Computed values

Within PBE, Cd4S3Se (Cm, no. 8) is found to have a shortest nearest-neighbor distance of 2.558 Å.
Within LDA, Si_Co^{0} in Co2NiSi6 (I4/mmm, no. 139) (45-atom supercell, referenced to the pure elements) (remark: doubtful: it includes the strain energy of another functional's geometry) is found to have a defect formation energy of 2.5 eV.